We ran RS-DDH on Sb substituting for Ga in beta-GaS (P63/mmc) (1 in 16) and found that its computed widest gap near the Fermi level is 1.683 eV and its computed gap between filled and empty levels is 1.683 eV. Measurements on undoped GaS (P63/mmc) find a band gap of 2.5 eV.
We ran r2SCAN+D3(BJ) on Bi<sub>2</sub>Sb<sub>2</sub>STe<sub>5</sub> (Cm) and found that its mean spacing of the layers is 10.32 Å.
When the V<sub>F</sub><sup>×</sup> defect in KLiRhF<sub>6</sub> (P312) (27-atom cell) is calculated with PBEsol, the net spin moment of the cell is 2 μB and the largest spin moment on one atom is 0.495 μB.
When the Ru<sub>Si</sub> defect in ZrSiO<sub>4</sub> (I4<sub>1</sub>/amd) (1 in 8) is calculated with r2SCAN, the net spin moment of the cell is 2 μB.
When Ta<sub>6</sub>Fe<sub>7</sub> (R-3m) is calculated with optPBE-vdW (remark: doubtful: it includes the strain energy of another functional's geometry), the energy of formation is -0.20 eV/atom.
When the (111) surface of VCr (Fd-3m) (6.6 Å film) is calculated with LDA (remark: doubtful: it includes the strain energy of another functional's geometry), the surface energy is 3.70 J/m2.
When a (10-10) slab of beta-Po (12.4 Å film) is calculated with PBEsol+SOC, the density of states within about 0.2 eV of the Fermi level is 0.495 states/eV per atom.
We ran HSE06 on a (10-10) slab of Ba<sub>2</sub>MgF<sub>6</sub> (P-3m1) (5.0 Å film) and found that its electron affinity is 0.58 eV.